Formula	Symmetry	System	Method	Remark	Result	measured
chromium dinitride	#187	(11-20) surface, 9.4 Å film	r²SCAN	doubtful	largest local magnetic moment (spin contribution) 2.459 μ_B	-
Sn3Si4Ge7	#44	neutral missing tin atom (site 3 of 3), 28-atom cell	LDA	-	calculated gap between the highest occupied and lowest unoccupied levels 0.000 eV	-
ScHf2Zn9	C2/m	(100) surface, 4.2 Å film	r²SCAN+SOC	-	calculated E_g 0.00 eV	-
Al3GaIn2Sb6	#1	germanium substituting for aluminum (site 1 of 2), 1 in 9	LDA	doubtful: it includes the strain energy of another functional's geometry	substitution energy E_sub 1.17 eV	-
Sn2GeSi	#24	bismuth substituting for tin (next to 2 Ge and 2 Sn), 1 in 16	LDA	doubtful	substitution energy E_sub 0.61 eV	-
Zn2Au2YSr	#164	(11-20) surface, 9.1 Å film	r²SCAN	-	electron work function 3.36 eV	-
Mg2SeTe	#160	neutral missing selenium atom, 52-atom cell, from the pure elements	PET-OMAD-S (machine-learned potential)	-	energy of formation 3.98 eV	-
RuWHfC	#187	chromium substituting for tungsten, 1 in 8	OFR2	doubtful: it includes the strain energy of another functional's geometry	substitution energy E_sub 0.47 eV	-
Ni4Co2Zr	#139	-	PET-OMat-S (machine-learned potential)	-	cell volume per atom 12.3 A^3/atom	-
Na2MnH6	Fm-3m	-	r²SCAN	-	electron effective mass m* 1.45 m0	-
indium(III) phosphide	#136	(001) surface, 10.4 Å film	PBEsol	-	surface energy σ 0.67 J/m²	InP (F-43m): surface energy = 0.86 J/m² (single crystal, (110) face, indentation bend fracture)
NiPt3Co2	#164	-	PBEsol+DMFT	-	calculated E_g 0.00 eV	-
TeS	P1	N substituting for S (site 3 of 3), 1 in 12	HSE06	doubtful: a missing or small moment may come from starting with too little spin, or none	calculated max. energy gap near E_F 0.762 eV; calculated gap between the highest occupied and lowest unoccupied levels 0.000 eV; total spin moment m_s of the cell 0.000 μ_B; largest local magnetic moment (spin contribution) 0.000 μ_B	-
RuTa	#65	(110) surface, 9.0 Å film	PBEsol	-	electronic density of states near the Fermi level (within about 0.2 eV) 0.632 states/eV per atom	-
SnTiSr2O6	#225	-	mBJ	-	calculated E_g 3.79 eV	-
Hf2CoAl8	Cmmm	Sn substituting for Al (site 1 of 3), 1 in 24	SOGGA	-	electronic density of states near the Fermi level (within about 0.4 eV) 0.388 states/eV per atom	-